First-principles data

the reaction Mo((CH3)3CN)2(N(CH3)2)2* → Mo((CH3)3CN)2(CH3NCH2)(N(CH3)2)* + H* on Mo(321) precovered with 3.0 N(CH3)2 per nm², 1.67 nm² cell by harmonic transition-state theory on rev-vdW-DF2 (remark: this method missed its lab check on clean surfaces' barriers; any barrier to entering the layer is left out; may be too fast, as any rise to the separated fragments isn't counted; further bonds break past the saddle) → base-10 logarithm of the reaction probability per incident gas molecule at 300 °C, if not blocked by the layer -15.2
CH3CH2OH* → CH3CH2O* + H* on Ru(0001) precovered with 5.9 CH3/nm², A = 1.02 nm² by harmonic transition-state theory on RPBE//rev-vdW-DF2 (remark: any barrier to entering the layer is left out) → base-10 logarithm of the reaction probability per incident gas molecule at 300 °C, if not blocked by the layer -12.5
reaction Ir(cod)(Cp)* → Ir(cyclo[CCHCHCHCH])(cod)* + H* on Ir(211) precovered with 5.5 H per nm², 1.82 nm² cell, cod: 1,5-cyclooctadiene by harmonic transition-state theory on RPBE//rev-vdW-DF2 (remark: the barrier may be far too high, as the path may not begin at the reactant's lowest pose; may be too fast, as any rise to the separated fragments isn't counted) → base-10 logarithm of the reaction probability per incident gas molecule at 300 °C, if not blocked by the layer -14.7
the reaction H2O* → OH* + H* on Rh(211) precovered with 1.7 (MeCp) per nm², 1.78 nm² cell by harmonic transition-state theory on r2SCAN+rVV10//rev-vdW-DF2 (remark: the same calculation in rev-vdW-DF2 missed its lab check on clean surfaces' barriers; the layer has a lower arrangement that the search missed; counts from the reactant's rearranged layer; any barrier to entering the layer is left out; the slab's lower magnetic state isn't used) → base-10 logarithm of the reaction probability per incident gas molecule at 300 °C, if not blocked by the layer -1.5